Task: estimate the r²SCAN+rVV10 result for one He atom on free-standing monolayer 1H-WS2 with a vacancy of one W and three of its S neighbours (cut from the upper face) (remark: the defect has reconstructed, with an atom moved to another site).
Answer: ZPE correction (permeation TS minus free-gas reference) 0.074 eV